formula & space group & theory & second-order elastic constant C$_{44}$ [GPa] & Poisson's ratio (Voigt–Reuss–Hill average) & longitudinal sound velocity v$_{l}$ (polycrystalline) [km/s] & transverse wave speed c$_{T}$ in a polycrystalline solid [km/s] & elastic Debye temperature θ$_{D}$ [K] \\
\hline
trigonal Rb$_{3}$BrI$_{2}$ & P$\bar{3}$m1, No. 164 & SevenNet-l3i5 (machine-learned potential) & 6.84 & 0.349 & 2.110 & 1.016 & 92.59 \\
rhombohedral LaZnAsO & R$\bar{3}$m, No. 166 & MACE-MPA-0 (machine-learned potential) & 39.26 & 0.300 & 4.764 & 2.545 & 314.1 \\